Computed values

monoclinic zirconia (space group P2_1/c, no. 14), Cr on the Zr site, charge +1, spin 1/2, about C1 symmetry, nucleus: Zr with 7 O at 2.06 to 2.31 Å, 3.33 Å from the atom with the most spin
functional: HSE06
remark: hardly checked against measurements for such a metal; the isotropic part is numerically unsure by about 3 MHz; the isotropic part lacks core polarization
isotropic ⁹¹Zr hyperfine coupling a: -9.34 MHz

ordered Hf0.5Zr0.5O2 (space group Pc, no. 7), pair made of F on the O site and C on the O site, polar orthorhombic phase, Hf and Zr in alternate (001) planes, charge -2, spin 1/2, on the O site with 1 Hf and 2 Zr at a mean 2.11 Å and the O site with 2 Hf and 2 Zr at a mean 2.19 Å, about C1 symmetry, nucleus: Zr with 7 O at 2.08 to 2.22 Å, 3.31 Å from the atom with the most spin
functional: DD-PBE0 on HSE06 geometries
remark: hardly checked against measurements for such a metal; much of the isotropic part may be the PAW potential's error; the isotropic part is numerically unsure by about 3 MHz; the orbital term is left out, and may be large; the isotropic part lacks core polarization
isotropic ⁹¹Zr hyperfine coupling a: 25.9 MHz